In the lab, Ge (Fd-3m) shows a surface energy of 1.06 J/m² ({111} implied). With r²SCAN, we obtain for the (10-10) facet of 4H-germanium a γ_surf of 1.07 J/m^2.

With r2SCAN+rVV10, we obtain for the (011) facet of NbSeBr3 [P2/c] a γ_surf of 0.19 J/m^2.